Compound, Space group, Theory, Result
rhombohedral AlInCo4Fe2, R-3m, r2SCAN+rVV10, largest spin moment on one atom 2.950 μB
L12 AuAg3, Pm-3m, PET-OMAD-S (machine-learned potential), lowest optical phonon at the zone centre (negative if imaginary) 104.0 cm⁻¹